Calculated properties

* O adatom on Mo(110) precovered with 12.5 CO per nm², 1.12 nm² surface supercell: r2SCAN+rVV10//rev-vdW-DF2 (remark: the same calculation in rev-vdW-DF2 missed its lab check on clean surfaces) reaction energy of formation from gaseous H₂O and gaseous H₂ -1.28 eV, ΔE_ads relative to the clean surface (positive = weaker adsorption) 0.63 eV
* Cu(111) with adsorbed OC(O)C(O)O: RPBE//rev-vdW-DF2 (remark: the same calculation in rev-vdW-DF2 missed its lab check) energy of formation from H₂O(g), CH₄(g) and H₂(g) 6.13 eV
* Ru(0001) with adsorbed CH₃C(C)CHC: RPBE//rev-vdW-DF2 (remark: the same calculation in rev-vdW-DF2 missed its lab check) reaction energy of formation from gaseous CH₄ and gaseous H₂ 5.48 eV
* atomic H adsorbed on Ir(111) precovered with 2.5 (MeCp) per nm², 1.61 nm² cell: optB88-vdW//rev-vdW-DF2 (remark: the same calculation in rev-vdW-DF2 missed its lab check on clean surfaces) formation energy w.r.t. H₂ gas -0.39 eV
* O vacancy occupied by a single H atom in a-In₂O₃, mean over sites, EF = E_CBM, vs. ½O₂ and ½H₂: HSE06 (relaxed in HSE06) (remark: a learned potential made the glass; not checked against measurements) formation energy at charge +1 2.44 eV
* Mo(HI)NI₂(ads) on β-Mo₂N(001) (Mo/N-term.): RPBE//rev-vdW-DF2 (remark: the same calculation in rev-vdW-DF2 missed its lab check; some starts fell apart, so it may be short-lived) formation energy relative to Mo(s), HI(g), NH₃(g) and H₂(g) -1.82 eV
* F on O's site in amorphous In-Zn oxide (In:Zn = 1:2), at an O site originally bonded to Zn at 1.92 Å, Zn at 1.99 Å, Zn at 2.06 Å, In at 2.28 Å, Fermi level at the conduction band minimum, against ½F2 and ½O2: HISS (remark: a learned potential made the glass; not checked against measurements; one site in one model; includes a lasting rearrangement of the glass) formation energy at charge +1 -1.11 eV
* CH3C(C)CH3 adsorbed on Al-terminated Al3Ti(110): RPBE//rev-vdW-DF2 (remark: the same calculation in rev-vdW-DF2 missed its lab check) reaction energy of formation from gaseous CH₄ and gaseous H₂ 4.64 eV
* atomic Rh adsorbed on Rh(111) precovered with 9.9 AlCl per nm², 1.01 nm² surface supercell: optB88-vdW//rev-vdW-DF2 (remark: the same calculation in rev-vdW-DF2 missed its lab check on clean surfaces) ΔEf (reference: Rh(s)) 0.53 eV, ΔE_ads relative to the clean surface (positive = weaker adsorption) -0.94 eV
* Ti(CH3CH(CH3)O)3(CH3C(CH3)O) adsorbed on Si/Ti-terminated C54-TiSi2(131) (axes a < b < c): r2SCAN+rVV10//rev-vdW-DF2 (remark: the same calculation in rev-vdW-DF2 missed its lab check) formation energy relative to Ti(s), CH₄(g), H₂O(g) and H₂(g) 1.57 eV
* TaH surface species on a TaSi₂(10-12) slab with silicon termination: RPBE//rev-vdW-DF2 (remark: the same calculation in rev-vdW-DF2 missed its lab check; the surface itself rearranges) formation energy with respect to solid Ta and gas-phase H₂ 0.41 eV
* Si vacancy near the interface of SiO2 on Si(001) under 1.5% biaxial tension, 7.6 Å past interface 1 into silicon, position bonded to 4 Si, electron chemical potential at the Si VBM, atomic chemical potential from Si: DFT-HSE06 (remark: one site in one model; the defect moves or rebonds away from this site; not checked against measurements) formation energy of the defect with charge q = -2 5.60 eV
* substitutional N at the O site in amorphous InGaZnO₄ quenched at 3 K/ps, nearest neighbors of the original O atom: Ga (1.88 Å), Zn (2.02 Å), Zn (2.10 Å), In (2.29 Å), EF = EC, vs. ½N₂ and ½O₂: DFT-HSE06 (remark: a learned potential made the glass; not checked against measurements, and a related check on crystals missed; one site in one model; includes a lasting rearrangement of the glass) formation energy at charge +1 4.77 eV
* nitrogen-on-oxygen substitutional defect in amorphous indium-gallium-zinc oxide (In:Ga:Zn molar ratio of 5:1:3), O site, pre-defect bonds 1.91/1.99 Å to Zn and 2.25 Å to In, EF = EC, vs. ½N₂ and ½O₂: DFT-HSE06 (remark: a learned potential made the glass; not checked against measurements, and a related check on crystals missed; a single hole may be bound too weakly; one site in one model) formation energy at charge 0 4.67 eV
* CH₂NC(CH₂)N surface species on a NiSi₂(111) slab with silicon termination: r2SCAN+rVV10//rev-vdW-DF2 (remark: the same calculation in rev-vdW-DF2 missed its lab check) energy of formation from CH₄(g), NH₃(g) and H₂(g) 4.53 eV
* SiClF2 adsorbed on Mo/Si-terminated tetragonal MoSi2(110): r2SCAN+rVV10//rev-vdW-DF2 (remark: the same calculation in rev-vdW-DF2 missed its lab check) formation energy ΔEf with respect to gaseous HF, SiH₄, HCl and H₂ -4.85 eV
* HfI adsorbed on Si-terminated HfSi(210) (axes b < c < a): r2SCAN+rVV10//rev-vdW-DF2 (remark: the same calculation in rev-vdW-DF2 missed its lab check) formation energy with Hf(s), HI(g) and H₂(g) as reference states -1.34 eV
* CH3N(CH)CH2CH2N(CH3)CH3 adsorbed on Al/Co-terminated CoAl(110): RPBE//rev-vdW-DF2 (remark: the same calculation in rev-vdW-DF2 missed its lab check; some starts fell apart, so it may be short-lived) energy of formation from CH₄(g), NH₃(g) and H₂(g) 7.81 eV
* Ru(CO)2 adsorbed on Ru/Si-terminated CsCl-type RuSi(110): RPBE//rev-vdW-DF2 (remark: the same calculation in rev-vdW-DF2 missed its lab check) formation energy relative to Ru(s), CH₄(g), H₂O(g) and H₂(g) 3.70 eV
* F interstitial in amorphous In-Ga-Zn-O (In:Ga:Zn = 1:3:2), site occupied as fluoride at defect charge -1, F bound 1.91 Å from Ga and 2.16 Å from Zn, electron chemical potential at the CBM, ½F₂ reference state: HSE06 (relaxed in HSE06) (remark: a learned potential made the glass; not checked against measurements; one site in one model) formation energy at charge -1 -3.59 eV
* missing nitrogen atom near the interface of Al₀.₂₅Ga₀.₇₅N coherently grown on GaN(0001), 6.2 Å into the GaN from interface 2, the N face, (000-1), of GaN against Al0.25Ga0.75N, at a site bonded to 4 Ga, Fermi level at the VBM of GaN, against N2 molecules: HISS (remark: one site in one model; not checked against measurements) formation energy of the defect with charge q = +3 -0.65 eV, formation energy of the defect with charge q = +2 0.25 eV, formation energy of the defect with charge q = +1 1.10 eV, formation energy of the defect with charge q = 0 4.71 eV, formation energy of the defect with charge q = -1 8.38 eV
* one added water molecule (whole or as two hydroxyls) in amorphous In-Ga-Zn oxide (In:Ga:Zn = 3:2:1), at a site beside a void where it rests at charge 0 as two hydroxyls, with O bonded to Zn at 2.08 Å, In at 2.13 Å, In at 2.25 Å, and O bonded to In at 2.13 Å, In at 2.46 Å, Fermi level at the conduction band minimum, against water vapour: DFT-HSE06 (remark: a learned potential made the glass; not checked against measurements, and a related check on crystals missed; without dispersion; one site in one model) formation energy at charge 0 -0.26 eV
* HCO(ads) on IrSi(011) (b < a < c setting) with outermost Si layer: r2SCAN+rVV10//rev-vdW-DF2 (remark: the same calculation in rev-vdW-DF2 missed its lab check) energy of formation from CH₄(g), H₂O(g) and H₂(g) 1.01 eV
* chlorine interstitial (Cl_i) in amorphous Ga₂O₃, relative to ½Cl₂ with EF at the conduction band minimum, for a site whose q = -1 configuration is chloride, Cl bridging two Ga atoms at 2.35 and 2.55 Å: HSE06 (relaxed in HSE06) (remark: a learned potential made the glass; not checked against measurements; one site in one model) formation energy at charge -1 -0.63 eV